DFT results

Formula & Space group & Theory & Remark & Result \\
\hline
zinc tin arsenide & P-4m2 & r2SCAN+SOC & The undoped crystal's own electrons and holes change the coefficient by 10 μV/K or more up to 10¹⁸ per cm³ at 300 K, up to 10¹⁹ at 600 K and up to 10²⁰ at 900 K, and the second set's often at heavier doping and lower temperature too. Those values, of which some even have their sign reversed, hang on the gap, and on giving electrons and holes the same relaxation time. r2SCAN usually makes a gap too narrow. HSE06 gives these bands a gap of 0.42 eV & intrinsic carrier concentration at 300 K 1e+17 cm^-3; intrinsic carrier concentration at 600 K 1.8e+18 cm^-3; intrinsic carrier concentration at 900 K 7.7e+18 cm^-3 \\
CdZnTe2 & P-4m2 & HSE06+SOC & - & intrinsic carrier concentration at 900 K 1.1e+15 cm^-3 \\
AgMg2InTe4 & I-42m & r2SCAN+SOC & - & intrinsic carrier concentration at 900 K 4.7e+15 cm^-3 \\
CaAgBi & P63mc & HSE06+SOC & - & intrinsic carrier concentration at 300 K 5.3e+19 cm^-3; intrinsic carrier concentration at 600 K 6.8e+19 cm^-3; intrinsic carrier concentration at 900 K 9.2e+19 cm^-3 \\
ErCuPb & P63mc & r2SCAN+SOC & The undoped crystal's own electrons and holes change the coefficient by 10 μV/K or more up to 10²⁰ per cm³ at 300 K, up to 10²¹ at 600 K and up to 10²¹ at 900 K, and the second set's often at heavier doping and lower temperature too. Those values, of which some even have their sign reversed, hang on the overlap, and on giving electrons and holes the same relaxation time. r2SCAN can close a real gap. In the DFT code and without spin-orbit coupling, HSE06 gives these bands no gap & intrinsic carrier concentration at 300 K 4.6e+20 cm^-3; intrinsic carrier concentration at 600 K 4.8e+20 cm^-3; intrinsic carrier concentration at 900 K 5.4e+20 cm^-3 \\
NbRhSi & Pnma & r2SCAN+SOC & The undoped crystal's own electrons and holes change the coefficient by 10 μV/K or more up to 10²¹ per cm³ at 300 K, up to 10²¹ at 600 K and up to 10²¹ at 900 K, and the second set's often at heavier doping and lower temperature too. Those values hang on the overlap, and on giving electrons and holes the same relaxation time. HSE06 gives these bands no gap & intrinsic carrier concentration at 300 K 5.8e+20 cm^-3; intrinsic carrier concentration at 600 K 7.2e+20 cm^-3; intrinsic carrier concentration at 900 K 9.9e+20 cm^-3 \\
molybdenum trioxide & Cmcm & HSE06+SOC & - & intrinsic carrier concentration at 600 K 4.6e+15 cm^-3; intrinsic carrier concentration at 900 K 2.6e+17 cm^-3 \\
GeSi3 & P-4m2 & r2SCAN+SOC & The undoped crystal's own electrons and holes change the coefficient by 10 μV/K or more up to 10¹⁸ per cm³ at 600 K and up to 10¹⁹ at 900 K, and the second set's often at heavier doping and lower temperature too. Those values hang on the gap, and on giving electrons and holes the same relaxation time. r2SCAN usually makes a gap too narrow. HSE06 gives these bands a gap of 0.89 eV & intrinsic carrier concentration at 300 K 3e+14 cm^-3; intrinsic carrier concentration at 600 K 1.8e+17 cm^-3; intrinsic carrier concentration at 900 K 2.3e+18 cm^-3 \\
AgHg2InS4 & Cm & HSE06+SOC & - & intrinsic carrier concentration at 600 K 2.2e+16 cm^-3; intrinsic carrier concentration at 900 K 4.3e+17 cm^-3 \\
SrIrP & P213 & HSE06+SOC & - & intrinsic carrier concentration at 300 K 1.3e+21 cm^-3; intrinsic carrier concentration at 600 K 1.3e+21 cm^-3; intrinsic carrier concentration at 900 K 1.3e+21 cm^-3 \\
CaAuSb & P63mc & r2SCAN+SOC & The undoped crystal's own electrons and holes change the coefficient by 10 μV/K or more up to 10²⁰ per cm³ at 300 K, up to 10²⁰ at 600 K and up to 10²⁰ at 900 K, and the second set's often at heavier doping and lower temperature too. Those values, of which some even have their sign reversed, hang on the overlap, and on giving electrons and holes the same relaxation time. r2SCAN can close a real gap & intrinsic carrier concentration at 300 K 2.3e+19 cm^-3; intrinsic carrier concentration at 600 K 3.9e+19 cm^-3; intrinsic carrier concentration at 900 K 7e+19 cm^-3 \\
delafossite-type copper tantalum nitride & - & HSE06+SOC & - & intrinsic carrier concentration at 900 K 1.5e+16 cm^-3 \\